First-principles data

r2SCAN predicts that the (01-12) surface of SiO2 [P3121] (α-quartz structure, 16.0 Å slab, relaxed in the 1×1 cell, cut between atomic planes 0.23 Å apart, with O outermost on one side and Si on the other, on the side cut with O outermost, for the O atom 0.32 Å below the outermost atom) (remark: a lower magnetic state may have been missed; may depend on the slab's thickness; the slab may have begun to change phase, so it may depend on the thickness; the clean faces are a reconstruction, which may need heat to form; the indices depend on the axes' setting, which may be turned 180° about c from the usual one) has an outward displacement from the bulk site of 0.16 Å, a lateral displacement from the bulk site of 0.73 Å, a Bader charge of -1.62 e and a shortest O-Si distance of 1.614 Å. PBE0-D3(BJ)/SMD//B3LYP-D4 with no outer waters gives the aqueous conversion of [Co(C9H6NO)(H2O)4]⁺ (octahedral, quartet, ligand bound by 1 phenolic O and 1 ring N) to [Co(C9H6NO)(H2O)3]⁺ (trigonal bipyramidal, quartet, ligand bound by 1 phenolic O and 1 ring N) (balanced by liquid water; ligand, in any protonation state: 8-hydroxyquinolinate) (remark: not checked against measurements) a standard Gibbs energy change at 25 °C of 8.8 kJ/mol. rev-vdW-DF2 predicts that an ordered monolayer of the phosphonic acid C6H2F5O3P (R-PO(OH)2 → RPO3H* + H*, R = pentafluorophenyl, H* on a surface anion) on clean alpha-Al2O3 (0001) (surface density 2.56 molecules per nm², 1 in each cell) (remark: protons moved, so the layer isn't quite the equation's product; includes a rearrangement of the surface) has a mean number of bonds to the surface of 3 per molecule and a mean bond length from the molecule's O to the surface's Al of 1.82 Å. TASK gives a Si dangling bond (backed by three Si, a centre of the Pb family) with added O near the interface of Si0.75Ge0.25(110)/SiO2 interface with Si0.75Ge0.25 pseudomorphically strained to Si (distance from interface 2 into the Si0.75Ge0.25: 0.8 Å) (remark: one site in one model; shallow levels aren't counted; a lower structure may be missing; the passivant also bonds to other atoms; the defect moves or rebonds away from this site) a stable charge with the Fermi level at the VBM of Si0.75Ge0.25 of 1 e and a stable charge with the Fermi level at the CBM of Si0.75Ge0.25 of 0.00 e. G0W0@ωB97X-D3(BJ)//ωB97X-D3(BJ) gives gaseous V(OMe)3 (name: trimethoxovanadium) (remark: not checked against measurements) a binding energy of occupied level 13 (counted from the highest, with levels of like energy grouped) of 15.4 eV, a binding energy of occupied level 14 (counted from the highest, with levels of like energy grouped) of 15.5 eV, a binding energy of occupied level 15 (counted from the highest, with levels of like energy grouped) of 15.9 eV, a binding energy of occupied level 16 (counted from the highest, with levels of like energy grouped) of 21.7 eV, a binding energy of occupied level 17 (counted from the highest, with levels of like energy grouped) of 22.1 eV and a binding energy of occupied level 18 (counted from the highest, with levels of like energy grouped) of 29.9 eV. HISS gives O_i near the SiO2/4H-SiC(0001) and (000-1) interfaces (structure model 3) (0.3 Å into the 4H-SiC from interface 1, the Si face, (0001), of 4H-SiC against SiO2, bonded to 2 Si at charge 0, bonded to 2 Si at charge -2) (remark: one site in one model; a metastable level in HSE06; its depth differs with its charge; the same calculation in HSE06 missed its lab check) a transition level above valence band of 4H-SiC (-1/-2) of 1.78 eV. HSE06 on r2SCAN geometries predicts that an O atom (bonded to 3 In; 2.95 Å from the defect) at an O vacancy with one H 2.5 Å away (charge -1; as H on metal; the missing O was bonded to 4 In; the metals nearest to the vacant site are In at 1.9 Å, In at 2.0 Å, In at 2.5 Å, In at 2.7 Å and Ga at 3.6 Å) in amorphous InGaZnO4 of low density (5.53 g/cm³) (remark: such values missed their lab check; a learned potential made the glass; metals trap two of the electrons, and in HSE06 such forms are almost never as stable as charge +1; includes a lasting rearrangement of the glass) has a quadrupole coupling C_Q of ¹⁷O of 3.70 MHz. r2SCAN+rVV10//rev-vdW-DF2 gives IrCl(CO)3 adsorbed on Ir(111) precovered with 5.8 CH3 per nm² (1.03 nm² cell) (remark: the same calculation in rev-vdW-DF2 missed its lab check on clean surfaces; an adsorbed state may be short-lived) an adsorption energy (negative if bound) of -2.93 eV. PBE0-D3(BJ)/SMD//B3LYP-D4 predicts that the Ge-H bond cleavage of cluster GeH2(GeH3)-H (Ge model) by HF2⁻(aq) with NH4⁺(aq) (reactants plus 3 explicit H2O, preformed etchant complex conc. 1 M, direct non-adduct route) (remark: this method missed its lab check) has a Gibbs energy of the reactant complex relative to the separated reactants (25 °C) of 21.5 kJ/mol, a Gibbs energy of the transition state relative to the separated reactants (Ge-F forms, Ge-H breaks and H transfer, 25 °C) of 123.6 kJ/mol and a Gibbs energy of the product complex relative to the separated reactants (25 °C) of 31.3 kJ/mol. r2SCAN gives a vacancy on the zirconium sublattice neighboring a niobium dopant on a zirconium site in baddeleyite (zirconium dioxide) (energetically preferred configuration in each charge state) (remark: not checked against measurements) a relaxation volume (charge -3, Fermi level at the valence band top) of 4.0 Å³, a relaxation volume (charge -3, Fermi level at the conduction band bottom) of 3.7 Å³, a slope of the formation energy with tensile biaxial strain in the (001) plane (charge -3, Fermi level at the valence band top) of -155 meV/% and a slope of the formation energy with tensile strain under uniaxial stress along [100] (charge -3, Fermi level at the valence band top) of -135 meV/%. LAK on r2SCAN geometries predicts that an O atom (bonded to 1 Ga and 2 Zn; 1.69 Å from the defect) at interstitial H (charge +1; as a hydroxyl; nearest metals Zn at 2.4 Å, Ga at 2.4 Å, Zn at 2.6 Å, In at 2.7 Å and Ga at 2.8 Å) in a-InGaZnO (In:Ga:Zn = 1:1:4) (remark: such values missed their lab check; a learned potential made the glass; includes a lasting rearrangement of the glass; the sign means little, as η is near 1) has a quadrupole coupling C_Q of ¹⁷O of -3.19 MHz. LAK on r2SCAN geometries gives Si3Ge (space group P-4m2) in which Bi replaces 1.04% of the Si atoms (3.8×10²⁰ cm⁻³) (ordered alloy, periodic neutral dopants, site beside 2 Si and 2 Ge, undoped r2SCAN lattice, site symmetry mm2, no SOC) (remark: not checked against measurements; another form is close in energy, and other methods may prefer it) a dopant scattering potential for electrons (rms matrix element times cell volume, between states 0.57 Å⁻¹ apart and 0.21 eV from the band edge) of 54 eV Å³. HSE06 on r2SCAN geometries gives an O atom (bonded to 2 In and 2 Zn; 2.89 Å from the defect) at an O vacancy holding two H (charge +2; as one H on metal and a hydroxyl; the missing O was bonded to 2 In and 2 Zn; nearest metals Zn at 1.9 Å, In at 2.2 Å, In at 2.5 Å, Zn at 2.6 Å and Ga at 3.3 Å) in a-InGaZnO (In:Ga:Zn = 1:1:2) (remark: such values missed their lab check; a learned potential made the glass) a quadrupole coupling C_Q of ¹⁷O of -2.63 MHz. PBEsol on HSE06 geometries predicts that a sulfur dopant on an oxygen site neighboring a sulfur dopant on an oxygen site in zinc oxide (charge +1, spin 1/2, about Cs symmetry, nucleus: O with 4 Zn at 1.93 to 1.99 Å, 3.36 Å from the atom with the most spin, mean of 2 alike) (remark: this charge is never the stable one) has an isotropic ¹⁷O hyperfine coupling a of -5.55 MHz, an axial ¹⁷O hyperfine coupling b (A∥ = a + 2b) of -6.93 MHz, a quadrupole coupling eQVzz/h of ¹⁷O of -0.56 MHz and a net spin on the atom (in its Voronoi cell) of 0.043 electrons. r2SCAN gives Ti substituting for Si at the coincidence interface of Si-terminated CoSi2(111) with Ru(0001) (most stable site, one solute atom per 0.86 nm², matched at 7:13 surface cells, rotated by 5.2°, Ru strained by 2% and 2%) (remark: an idealized interface, with no sites tried inside the Ru) a shortest Ti-Co distance from the solute of 2.34 Å, a shortest Ti-Si distance from the solute of 2.63 Å, a Bader charge of the Ti solute of 1.43 e and a Voronoi volume of the Ti solute of 14.4 Å³. TASK on r2SCAN geometries gives Zn2SnO4 (P4122) with W at 1.5×10²¹ cm⁻³ on 12.5% of Sn sites (periodic dopants in the neutral charge state, lattice vectors of the r2SCAN-relaxed undoped host, spin-orbit effects omitted) (remark: not checked against measurements) a dopant scattering potential for electrons (rms matrix element times cell volume, between states 0.81 Å⁻¹ apart and 1.69 eV from the band edge) of 55 eV Å³.